At the HISS level, interstitial H near the interface of Si3N4 with GaN of either polarity (z = 1.0 Å into the a-Si3N4 from interface 1, GaN Ga face (0001) against amorphous Si3N4, coordination 1 N (q = +1) and 1 Si (q = -1)) (remark: one site in one model; the defect moves or rebonds away from this site; the same calculation in HSE06 missed its lab check) shows an effective Hubbard correlation energy U of the defect at charge 0 of -3.27 eV.